Simulation summary

According to optB88-vdW on rev-vdW-DF2 geometries, an ordered monolayer of the thiol C6H6S (R-SH → RS* + ½ H2, R = phenyl) on bare (100)-oriented ZrN surface (4.77 molecules per square nanometre, with 2 in the computational cell) (remark: not checked against measurements; noisy by about 0.05 eV) has a work function of the unfunctionalized surface of 2.72 eV.

At the RPBE level, yttrium at the Σ19 (116)[11̄0] symmetric tilt boundary of body-centered cubic Mo (1 solute atom per 0.61 nm²) (remark: only its sign in r2SCAN was checked against measurements) shows a ΔW_sep per solute atom (Rice-Wang), as-cleaved solute site, negative for embrittlement of 0.29 eV.

According to rev-vdW-DF2, SiHCl₂ on PF₃-covered, Si-terminated Mo₃Si(110) (PF₃ coverage 3.7 nm⁻²) (slab area 1.35 × 10⁻¹⁴ cm² per cell) has a total net Bader charge summed over the adsorbate atoms of -0.29 e, a change in work function due to adsorption of 0.09 eV and a highest harmonic vibrational frequency of the adsorbate of 1665 1/cm.

At the HSE06 hybrid DFT level, a substitutional antimony impurity at the boron site (Sb_{B}) in cubic BAs (most stable geometry for each charge state) (remark: not checked against measurements) shows a diagonal component of the isotropic elastic dipole tensor, P11 = P22 = P33 (charge state +2, EF at VBM, positive for lattice expansion) of 22.9 eV.

At the r²SCAN+rVV10 level, a surface Pd atom (bonded to H and 9 Pd, and to Si of the adsorbate; 0.1 Å above the adsorbate-free surface's top heavy atom) beside reacted SiH2Cl2 (split into Cl2Si (on Pd) and 2 × H (on Pd)) on pristine Pd(111) (adsorbate coverage of 0.95 per nm²) (remark: other products may be lower) shows a length of the Pd–H bond of 1.84 Å, a length of the shortest palladium–palladium bond of 2.75 Å, a maximum Pd–Pd bond length of 2.85 Å and a palladium–silicon bond distance to the adsorbate of 2.26 Å.

At the r²SCAN molecular dynamics level, one impact of a neutral 35 eV Ar atom on amorphous Al₂O₃ with fluorine, reconstructed (normal incidence, aimed at a point 0.1 Å from the middle of the widest gap between the top atoms, trajectory passing 0.39 Å from Al 1.4 Å below the top and 1.55 Å from O 0.9 Å below the top, slab at 0 K, depth measured down from the host's highest atom, negative above it) (remark: one trajectory, not a mean; a learned potential made the glass) shows an E_kin,proj(t = 1 fs) of 35.03 eV, an E_kin,proj(t = 6 fs) of 35.02 eV, an E_kin,proj(t = 11 fs) of 34.56 eV, an E_kin,proj(t = 16 fs) of 31.44 eV, an E_kin,proj(t = 22.4 fs) of 10.23 eV and an E_kin,proj(t = 43.4 fs) of 1.54 eV.

According to RPBE, Nb self-diffusion along the Σ3 (111)[1-10] symmetric tilt grain boundary in bcc Nb (remark: the same calculation in r2SCAN missed its lab check; the interface's composition is only metastable; a lower structure of the clean boundary exists) has a vacancy formation energy of Nb of -0.20 eV and a SIA formation energy of Nb of 0.47 eV.

According to HSE06 hybrid DFT, a vacancy–sodium defect pair (V_{O}–Na_{Zn}) in zincite (ZnO) (charge 0, spin 1/2, about Cs symmetry, nucleus: Zn with 3 O at 1.93 to 1.94 Å, with the most spin, mean of 2 alike) (remark: this charge is never the stable one; the isotropic part lacks core polarization) has an isotropic hyperfine coupling constant of ⁶⁷Zn of 108 MHz and a ⁶⁷Zn dipolar hyperfine coupling T (A∥ = a_iso + 2T) of 6.88 MHz.

According to HSE06 hybrid DFT, a vacancy–silicon defect pair (V_{N}–Si_{B}) in c-BN (charge +1, spin 1/2, about Cs symmetry, nucleus: Si with 3 N at 1.76 to 1.81 Å, part of the defect, 2.27 Å from the atom with the most spin) (remark: the isotropic part lacks core polarization) has an eigenvalue of A(²⁹Si) closest to zero of 28.9 MHz, a ²⁹Si hyperfine parameter A2 (principal values ordered by magnitude) of 86.0 MHz and a ²⁹Si HF tensor principal value Aii (largest in magnitude) of 101 MHz.

At the optB86b-vdW on r²SCAN geometries level, rhodium diffusing by the vacancy mechanism in ZrSi₂ [Cmcm] (Si-site substitution with a V_Si partner, c < a < b setting) (remark: not checked against measurements; activation energies built on it missed their lab check) shows an activation energy for migration within the (010) plane of 1.37 eV, an upper bound on the migration barrier for three-dimensional diffusion of 2.14 eV and a highest saddle-point energy for solute jumps, relative to the most stable solute–vacancy pair of 1.40 eV.

According to ωB97M-V//r²SCAN+rVV10, the reaction CH3(g) + H* → CH4(g) (abstraction by a radical) at a surface N adatom on H-terminated AlN(0001)-(2×2) with N adatoms (slab model with a 1.00 nm² lateral cell) (remark: not checked against measurements) has an energy of the separated products relative to the separated reactants of 0.46 eV, a reaction energy ΔE, separated reactants → adsorbed products (before desorption) of 0.37 eV and an E_des of the gaseous product of 0.09 eV.

According to HSE06 on r²SCAN geometries, the recoil ejection of As from the surface of bare GaAs(110) (kick 50° from the outward normal at a random open azimuth to the As atom, which has 3 As-Ga bonds to the surface and is outermost, 1.35 nm² cell at 0 K) (remark: not checked against measurements) has a single-point removal energy of neutral As with no geometry optimization of 5.70 eV.

According to LDA on r²SCAN+rVV10 geometries, a shorted capacitor of polar (Pca21) ZrO2 (001) between Mo(110) electrodes (8 cation planes thick, bcc Mo strained to fit the film, abrupt single-domain model, polarization counted from cubic fluorite, with 1/2 O removed for each outermost cation at its top interface, polarized toward the top interface) (remark: not checked against measurements) has a normal component of the electric field within the film (negative if directed against the polarisation) of -1.7 MV/cm.

According to r2SCAN meta-GGA, an In atom (with a share of the trapped electrons; neighbours O at 2.14, 2.21, 2.22 and 2.32 Å; nearest metal In at 2.97 Å; 3.24 Å from the defect) at interstitial H (charge -1; as a hydroxyl; nearest metals Zn at 2.5 Å, Zn at 2.6 Å, In at 2.7 Å, In at 2.8 Å and In at 2.9 Å) in amorphous In-Zn oxide (In:Zn = 2:1) (remark: such values missed their lab check, which had only other elements; a learned potential made the glass; metals trap two of the electrons, and in HSE06 such forms are almost never as stable as charge +1; includes a lasting rearrangement of the glass) has a ¹¹⁵In C_Q of -199 MHz and a η (EFG) of 0.70.

At the binary-encounter-Bethe (BEB) theory on G0W0 levels//ωB97X-D3(BJ) level, gaseous AlFBr2 (name: dibromofluoroaluminium) (remark: not checked against measurements) shows a total electron impact ionisation cross-section at 100 eV of 10.9 Å², a total electron impact ionisation cross-section at 200 eV of 8.46 Å², a total electron impact ionisation cross-section at 500 eV of 4.89 Å² and a total electron impact ionisation cross-section at 1000 eV of 2.95 Å².

At the r2SCAN meta-GGA level, rock salt AlN with Be on 16.7% of the cation sites and Ge on 16.7% of the cation sites (stress-free, one quasi-random Al32Be8Ge8N48 cell) (remark: the same calculation in HSE06 missed its lab check) shows a theoretical VBM–CBM gap (counting any defect levels) of 3.2 eV.